TiTl2KBr6 [P-1] by r2SCAN+U+rVV10 → electron mass (along a) 1.9 m_e, electron mass (at 21° from the normal to the ab plane) 6.4 m_e, electron mass (at 5° from the normal to the ac plane) 21 m_e
V4OF11 [P1] by r2SCAN+U → electron mass (at 16° from [110]) 6.3 m_e, electron mass (at 20° from [1−10]) 16 m_e
Tl4I3F [Immm] by r2SCAN+rVV10 → electron mass (along b) 0.21 m_e, electron mass (along a) 0.29 m_e, electron mass (along c) 0.39 m_e
CrK2Cl4 [P4/mmm] by r2SCAN+U+rVV10 → electron mass (in the ab plane) 6.7 m_e, electron mass (along c) 43 m_e
Gd5La3O12 [I212121] by r2SCAN → electron mass (along a) 0.70 m_e, electron mass (along c) 0.70 m_e, electron mass (along b) 0.72 m_e
C14H12N4O3 [P-1] by r2SCAN+rVV10 → electron mass (at 2° from [1−10]) 3.4 m_e, electron mass (at 8° from [110]) 22 m_e
PaMo6S8 [R-3] by r2SCAN → electron mass (in the ab plane) 4.0 m_e, electron mass (along c) 5.0 m_e
Ca6PN2I3 [C2/m] by r2SCAN+rVV10 → electron mass (at 18° from a) 0.55 m_e, electron mass (at 18° from the normal to the ab plane) 0.63 m_e, electron mass (along b) 0.64 m_e
C20H24As2Cl2O4S4 [P-1] by r2SCAN+rVV10 → electron mass (at 7° from a) 1.7 m_e, electron mass (at 19° from the normal to the ac plane) 6.5 m_e, electron mass (at 11° from [01−1]) 9.4 m_e
CdNa2Si2S6 [Cc] by r2SCAN → electron mass (at 13° from the normal to the bc plane) 0.46 m_e, electron mass (along b) 0.63 m_e, electron mass (at 13° from c) 0.76 m_e
SnPtSr2O6 [P21/c] by r2SCAN → electron mass (along b) 0.91 m_e, electron mass (at 12° from the normal to the ab plane) 1.0 m_e, electron mass (at 12° from a) 1.1 m_e
PuCsCl4 [P21/c] by r2SCAN+rVV10 → electron mass (along c) 5.2 m_e, electron mass (along b) 7.6 m_e